Calculated properties

PBE gives half-Heusler MgCuBi (F-43m) a cell volume per atom of 22.2 Å3/atom. r2SCAN+U+rVV10 fit to orders, Monte Carlo predicts that orthorhombic VOBr2 (Imm2) has a Curie point from a fit to magnetic orderings of 17 K. r2SCAN+U gives monoclinic V2Ag6F9 (C2/c) (remark: the magnetic order is undecided) a maximum local magnetic moment of 1.48 μB, a magnetisation μ_0M of 0.19 T, an abs(P(E_F)) of 74 % and an energy change from FM to the most stable non-FM ordering of 0.0 meV per magnetic atom. r²SCAN gives cubic Bi4Cu3La3 (I-43d) a density of 9.35 g/cm3, an energy relative to competing phases of 22 meV per atom and a cohesive energy of 4.03 eV per atom.